[r2SCAN+U] hexagonal perovskite Ba3Ir2NiO9 (remark: may be too low, without LO-TO splitting): highest phonon frequency = 738 cm-1
[r2SCAN] orthorhombic Ru5Si3 (Pbam, #55): highest phonon frequency = 424 cm-1, mean phonon frequency = 226 cm-1, Debye temperature of the mean phonon frequency = 433 K, widest phonon gap = 38 cm-1, zero point energy = 42.0 meV/atom, isochoric specific heat at 298 K = 0.303 J/(g K)
[r2SCAN+U] monoclinic Cr4F11O (C2, #5): highest phonon frequency = 679 cm-1, highest longitudinal phonon frequency at gamma = 674 cm-1, mean phonon frequency = 338 cm-1, Debye temperature of the mean phonon frequency = 649 K, widest phonon gap = 17 cm-1, zero point energy = 62.9 meV/atom
[r2SCAN] trigonal O2SSr2TeZn2 (P3m1, #156): highest phonon frequency = 601 cm-1, highest longitudinal phonon frequency at gamma = 601 cm-1, mean phonon frequency = 204 cm-1, Debye temperature of the mean phonon frequency = 392 K, widest phonon gap = 126 cm-1, zero point energy = 38.0 meV/atom
[r2SCAN] rhombohedral Cu3F3O4P (R3, #146): highest phonon frequency = 1058 cm-1, highest longitudinal phonon frequency at gamma = 1058 cm-1, mean phonon frequency = 374 cm-1, Debye temperature of the mean phonon frequency = 717 K, widest phonon gap = 209 cm-1, zero point energy = 69.5 meV/atom
[r2SCAN] hexagonal TbInO3 (terbium indate) (P63cm, #185): highest phonon frequency = 645 cm-1, highest longitudinal phonon frequency at gamma = 645 cm-1, mean phonon frequency = 314 cm-1, Debye temperature of the mean phonon frequency = 601 K, widest phonon gap = 22 cm-1, zero point energy = 58.3 meV/atom
[r2SCAN] LaAg3P2S8 (C2/c): highest phonon frequency = 580 cm-1, highest longitudinal phonon frequency at gamma = 578 cm-1, mean phonon frequency = 217 cm-1, Debye temperature of the mean phonon frequency = 416 K, widest phonon gap = 102 cm-1, zero point energy = 40.3 meV/atom
[r2SCAN+rVV10] monoclinic NaBr·2H2O (P21/c, #14): highest phonon frequency = 3687 cm-1, highest longitudinal phonon frequency at gamma = 3687 cm-1, mean phonon frequency = 940 cm-1, Debye temperature of the mean phonon frequency = 1803 K, widest phonon gap = 1838 cm-1, zero point energy = 174.8 meV/atom
[r2SCAN+U+rVV10] MgNi3F8 (R-3m): highest phonon frequency = 552 cm-1, highest longitudinal phonon frequency at gamma = 552 cm-1, mean phonon frequency = 305 cm-1, Debye temperature of the mean phonon frequency = 586 K, widest phonon gap = 0 cm-1, zero point energy = 56.8 meV/atom
[r2SCAN] CaAgO2 (Cmmm) (remark: has imaginary modes; may be too low, without LO-TO splitting): highest phonon frequency = 470 cm-1
[r2SCAN] orthorhombic Sc2Se3 (scandium(III) selenide) (Immm, #71): highest phonon frequency = 312 cm-1, highest longitudinal phonon frequency at gamma = 312 cm-1, mean phonon frequency = 161 cm-1, Debye temperature of the mean phonon frequency = 310 K, widest phonon gap = 0 cm-1, zero point energy = 30.0 meV/atom
[r2SCAN] tetragonal Nb5Si3 (pentaniobium trisilicide) (I4/mcm, #140): highest phonon frequency = 415 cm-1, mean phonon frequency = 237 cm-1, Debye temperature of the mean phonon frequency = 455 K, widest phonon gap = 0 cm-1, zero point energy = 44.1 meV/atom, isochoric specific heat at 298 K = 0.322 J/(g K)